Simulation summary

Formula, Symmetry, Case, Theory, Remark, Result
Ca6SiO8, Fm-3m, (100) surface, r²SCAN, with the H2O split, cation-site H₂O adsorption energy -1.05 eV
CaScBi, I4/mmm, -, r2SCAN+rVV10, -, D_calc 5.69 g/cm³; decomposition energy (negative if stable) -4 meV per atom; E_coh per atom 3.83 eV/atom; density of states at the Fermi energy 0.46 per eV per atom
Ti₂Si₂O₇, C2/m, -, HSE, -, ΔHf -3.00 eV/atom
Hf₂NiAsP (0001) surface, P6₃/mmc, -, r²SCAN, "on (0001), with the saddle 0.52 eV below the gas", NH₃ dissociation barrier starting from the gas-phase molecule at the r2SCAN level 0.00 eV
HfSeI, Pmmn, -, r²SCAN, -, cell volume per atom 29.9 Å³/atom
orthorhombic Ag₃Sn, -, dilute limit of Ir doping, r²SCAN, -, solution enthalpy ΔH_sol of iridium 0.44 eV; solution enthalpy ΔH_sol of Ir at the solid solubility limit 1.34 eV; volume change per Ir solute atom -4.4 Å³; E_bind(Ir–vac) 0.24 eV
YFe₅Al₇, Imm2, -, r²SCAN, -, cell volume per atom 14.5 Å³/atom
Mg₃Ga₂Ge₃ (114) surface, Pnma, -, r²SCAN, -, surface formation energy 0.66 J/m²
La₃PI₃ (100) surface, I4₁32, -, r²SCAN, -, "r2SCAN E_ads(H₂, molecular) -0.16 eV"
HoAsSe (100) surface, Pnma, -, r2SCAN+rVV10, -, surface formation energy 0.57 J/m²
HoPdIn, P6̄2m, -, r²SCAN, -, bulk modulus B0 99 GPa
YZr2Sn, Cmcm, (010) surface, r²SCAN, "on (010), next to Y", "E_ads(dissociated CH₄, adjacent fragments, r2SCAN) 0.95 eV"